intermetallic Ti4PdIn (#123) | r²SCAN | G: 55.7 GPa | elastic modulus: 146 GPa | Poisson ratio (ν): 0.31 | theoretical density: 6.63 g/cm3 | bulk modulus under hydrostatic loading: 126 GPa | elastic anisotropy (universal index): 2.3
Na4ZnTeO6 (C2) | r²SCAN | NN Te–O separation: 1.95 Å | NN Zn–O separation: 2.14 Å | NN Na–O separation: 2.27 Å
lanthanum tungsten carbide (La2WC3) (#64) | r²SCAN | average Bader volume per La atom: 21.4 Å3 | average Bader volume per W atom: 13.7 Å3 | average Bader volume per C atom: 17.8 Å3
intermetallic Nd8CoGa3 (#186) | r²SCAN | mean Bader charge on neodymium atoms: 0.97 e | mean Bader charge on cobalt atoms: -2.05 e | mean Bader charge on gallium atoms: -1.89 e
indium rhodium oxide (In2Rh2O7) (#227) | r²SCAN | average Bader volume per In atom: 11.9 Å3 | average Bader volume per Rh atom: 10.9 Å3 | average Bader volume per O atom: 11.1 Å3
Zr4NS5 (C2/m) | r²SCAN | CIELAB lightness L*: 72 | a* value: 4 | CIE 1976 b* coordinate: 9 | CIELAB chroma C*: 10
strontium magnesium bismuth hydride (SrMgBiH) (#129) | r²SCAN | calculated SOC-corrected minimum direct gap: 0.83 eV
GdIBr (#6) | HSE | calculated minimum vertical gap between the valence and conduction bands: 1.12 eV | calculated Eg^SOC: 1.10 eV